DFT results

| compound | space group | case | method | remark | total spin magnetic moment of the cell [μ_B] | maximum site-projected spin moment [μ_B] |
|---|---|---|---|---|---|---|
| ordered CdS₀.₅Se₀.₅ | No. 156 | As-on-Se substitution (site 1 of 3), 1-in-9 replacement | PBEsol | doubtful: the moment doesn't fit the electron count, so bands are partly filled on this k-mesh | 0.556 | 0.121 |